Simulation summary

r2SCAN gives the Au3In/ZnO (10-10) contact a specific interfacial energy of 0.55 J m-2.
r2SCAN predicts that the TiZn3/SiGe (110) contact has a specific interfacial energy of 0.53 J m-2.
r2SCAN gives the Au3In/3C-SiC (110) contact a specific interfacial energy of 1.92 J m-2.
r2SCAN predicts that the Na/BAs (110) contact has a specific interfacial energy of -0.14 J m-2.
r2SCAN predicts that the YRh/AlGaN2 (10-10) contact has a specific interfacial energy of 0.32 J m-2.
r2SCAN gives α-FeSi2 on Ga2AsP(110) a specific interfacial energy of 1.81 J m-2.
r2SCAN predicts that V3Si on AlGaN2(0001) has a specific interfacial energy of 0.97 J m-2.
r2SCAN gives the Nb3In/SiGe (001) contact a specific interfacial energy of 0.32 J m-2.